Calculated properties

Calculations on BiOF (bismuth oxyfluoride) [I-4] with a fit to the RPA's screening (on r2SCAN's bands) yield a screening wave vector of 1.21 Å⁻¹.
With a fit to the RPA's screening (on r2SCAN's bands), we obtain for Sc3In3N2O2F20 [P1] a screening wave vector of 1.34 Å⁻¹.
Calculations on zinc titanium oxide (Zn2Ti3O8) [P63mc] with a fit to the RPA's screening (on r2SCAN's bands) yield a screening wave vector of 1.42 Å⁻¹.
With a fit to the RPA's screening (on r2SCAN's bands), we obtain for MgCN2 (magnesium cyanamide) [Cmcm] a screening wave vector of 1.34 Å⁻¹.
With a fit to the RPA's screening (on r2SCAN's bands), we obtain for ilmenite-type MgSnO3 [R-3] a screening wave vector of 1.44 Å⁻¹.
With a fit to the RPA's screening (on r2SCAN's bands), we obtain for BaTm2O4 [Pnma] a screening wave vector of 1.40 Å⁻¹.
Calculations on PtP2S6 [C2/m] with a fit to the RPA's screening (on r2SCAN's bands) yield a screening wave vector of 1.22 Å⁻¹.
Calculations on BaTe2O7 [C2/c] with a fit to the RPA's screening (on r2SCAN's bands) yield a screening wave vector of 1.41 Å⁻¹.
With a fit to the RPA's screening (on r2SCAN's bands), we obtain for MgSe (magnesium selenide) [F-43m] a screening wave vector of 1.04 Å⁻¹.
Calculations on MgS [F-43m] with a fit to the RPA's screening (on r2SCAN's bands) yield a screening wave vector of 1.19 Å⁻¹.
Calculations on LaMoN3 [R3c] with a fit to the RPA's screening (on r2SCAN's bands) yield a screening wave vector of 1.45 Å⁻¹.
Calculations on Sb2Si3S6 [P-1] with a fit to the RPA's screening (on r2SCAN's bands) yield a screening wave vector of 1.16 Å⁻¹.
With a fit to the RPA's screening (on r2SCAN's bands), we obtain for α-strontium hafnium selenide a screening wave vector of 1.24 Å⁻¹.
Calculations on ScSn2SbS6 [P1] with a fit to the RPA's screening (on r2SCAN's bands) yield a screening wave vector of 1.27 Å⁻¹.
Calculations on BaCl2 [R-3m] with a fit to the RPA's screening (on r2SCAN's bands) yield a screening wave vector of 1.18 Å⁻¹.
With a fit to the RPA's screening (on r2SCAN's bands), we obtain for P4O10 (phosphorus pentoxide) [I-43m] a screening wave vector of 1.32 Å⁻¹.